First-principles data

| Compound | Symmetry | System | Method | Remark | Result |
|---|---|---|---|---|---|
| HfZrO4 | Pc | H(i)-W(Hf) complex, overall spin moment 2 μB when the defect charge is +1, 1 μB when it is 0, metastable arrangement when it is +1 | r2SCAN | a lower electronic state was found; from an extrapolated curve; such values missed their lab check | relaxation energy in charge state 0, from the equilibrium geometry of charge state +1 2.43 eV |
| alpha-quartz SiO2 | P3_221 | H(i)-F(O) complex, overall spin moment 0 μB when the defect charge is +2, 1 μB when it is +1, metastable arrangement when it is +1 | HISS | one charge is never the lowest (negative U); the pair isn't bound at some charges; from an extrapolated curve; such values missed their lab check | relaxation energy in charge state +1, from the equilibrium geometry of charge state +2 2.40 eV |
| diamond cubic Si | Fd-3m | Ge on Si's site next to interstitial C, net spin 0 μB at charge 0 and 1 μB at charge -1 | HSE06 | such values missed their lab check | relaxation energy in charge state 0, from the equilibrium geometry of charge state -1 0.18 eV; S (q = 0, from the q = -1 geometry) 8.5; effective mode energy in charge state 0, one-dimensional 0/-1 configuration coordinate 21 meV; relaxation energy in charge state -1, from the equilibrium geometry of charge state 0 0.07 eV; S (q = -1, from the q = 0 geometry) 3.5; effective mode energy in charge state -1, one-dimensional 0/-1 configuration coordinate 19 meV |
| rutile TiO2 | - | Cu(Ti), M_tot = 2 μ_B at q = -1, M_tot = 1 μ_B at q = -2 | r2SCAN | depends on the cell's size; such values missed their lab check | relaxation energy in charge state -1, from the equilibrium geometry of charge state -2 0.63 eV; S (q = -1, from the q = -2 geometry) 12; effective mode energy in charge state -1, one-dimensional -1/-2 configuration coordinate 42 meV; relaxation energy in charge state -2, from the equilibrium geometry of charge state -1 0.62 eV; S (q = -2, from the q = -1 geometry) 11; effective mode energy in charge state -2, one-dimensional -1/-2 configuration coordinate 42 meV |